Formula; Symmetry; System; Method; Remark; Result
Ag4HfW4Zr3; I4mm; -; DFT-PBEsol; -; "density of states within about 0.4 eV of the Fermi level 0.548 states/eV per atom; shear modulus (Hill average) 61.93 GPa; Young's modulus (Hill average) 165.6 GPa; highest zone-centre vibration of the computed cell 214.8 cm⁻¹; Poisson's ratio (Hill average) 0.337; longitudinal speed of sound in a polycrystal 4.466 km/s"
NbS2Te2W; -; neutral S-on-Te antisite (next to 2 Nb and 1 W) in a sheet, pure-element reservoirs, 36-atom supercell; DFT-HSE06; doubtful: it includes the strain energy of another functional's geometry; formation energy -1.17 eV
Sr2MgBi2; Cmc21; (110) surface, 18.8 Å film; optPBE-vdW; -; ionization energy 3.27 eV
La4LuScO9; Cm; P substituting for O (site 1 of 9), 1 in 18; HSE12s; -; "computed widest gap near the Fermi level 1.850 eV; computed gap between filled and empty levels 1.605 eV; net spin moment of the cell 1 μB; largest spin moment on one atom 0.548 μB"